Calculations on an O atom (bonded to 2 In, 1 Ga and 1 Zn; 3.34 Å from the defect) at an O vacancy (charge +2; the missing O was bonded to 1 Ga and 2 Zn; nearest metals Zn at 1.9 Å, Zn at 2.0 Å, Ga at 2.2 Å, Zn at 3.3 Å and Ga at 3.5 Å) in low-density amorphous InGaZnO4 (5.24 g/cm³) with r2SCAN (remark: not checked against measurements; a learned potential made the glass; without the cell's charged background, about 0.2 eV higher per unit of positive charge; with the core hole its sign may differ) yield an initial-state O 1s core-level binding energy shift relative to the O average in the defect-free film of 0.67 eV and an initial-state O 1s core-level shift (CLS) from the same atom's binding energy in the pristine structure of 0.47 eV.